Computed values

When a sheet of Ga2SeS is calculated with DFT-r2SCAN (remark: doubtful), the VBM depth below vacuum is 6.40 eV.

When MoTiN2 in P-6m2, #187 is calculated with DFT-PBEsol, the ΔE_f is -1.16 eV atom⁻¹.

When W3Mo5N8 in P-6m2, #187 (under uniaxial strain of +1.5% in the [0001] direction) is calculated with DFT-PBEsol, the D(E) averaged from about 0.4 eV below to about 0.4 eV above E_F is 0.395 states/eV per atom, the ΔE vs. the undeformed cell is 4.746 meV atom⁻¹ and the applied uniaxial stress (σ > 0 for tension) is 10.19 GPa.

We ran DFT-r2SCAN on Hf3ZrO8 in Cmmm, #65 (under 10 GPa) (remark: doubtful) and found that its directional harmonic mean hole mass ⟨1/m_h*⟩⁻¹ is 0.703 m₀.

We ran DFT-PBE on Mn2Co4GaSi in R-3m, #166 (remark: doubtful: it includes the strain energy of another functional's geometry) and found that its ΔE_f is -0.35 eV atom⁻¹.

When Ga3AlN4 in R-3m, #166 is calculated with DFT-PBE (remark: doubtful), the directional harmonic mean hole mass ⟨1/m_h*⟩⁻¹ is 0.726 m₀.

When Na3V6N11 in P4bm, #100 (uniaxial [100] strain of -3%, laterally clamped) is calculated with DFT-PBEsol, the calculated E_g (direct) is 1.240 eV.

We ran DFT-PBE on a sheet of VOBrI and found that its VBM depth below vacuum is 5.69 eV.

When CdBeSSe in Pmm2, #25 is calculated with DFT-r2SCAN, the average volume per atom is 20.9 Å³ per atom.

We ran DFT-PBE on RuRh2Co3 in P3m1, #156 and found that its calculated band-gap energy is 0.00 eV.

When AuNi3 in Pmmm is calculated with PET-OMat-S (machine-learned potential), the average volume per atom is 12.6 Å³ per atom.

We ran PBE0@PBE on W2Mo2S3Te5 in Pm, #6 (remark: doubtful: the step to a band edge, which was taken from another method's bands, may not hold here) and found that its calculated E_g (direct) is 1.446 eV.

We ran PBE+U on Mg4MnO5 in P3m1, #156 and found that its lattice parameter a is 3.334 angstrom and its unit cell dimension c is 26.11 angstrom.

When MgZnTe2 in P3m1, #156 is calculated with revPBE, the average volume per atom is 32.8 Å³ per atom.

When InGa3O6 in Cm, #8 (under uniaxial strain of -3% in the [100] direction) is calculated with GFN1-xTB (tight binding), the ΔE vs. the undeformed cell is 4.155 meV atom⁻¹ and the applied uniaxial stress (σ > 0 for tension) is -3.708 GPa.

We ran SCAN on Au2AgInSn in P-6m2 (remark: doubtful: it includes the strain energy of another functional's geometry) and found that its ΔE_f is -0.20 eV atom⁻¹.